Simulation summary

At the DFT-r2SCAN level, GaAs (gallium arsenide) in #216 (isotropic in-plane tensile strain, (111) orientation, out-of-plane lattice spacing optimized) shows a lowest normal-mode frequency of a small supercell at biaxial strain ε = 16% (centre-of-mass translations omitted, negative for an unstable mode) of 1.70 THz.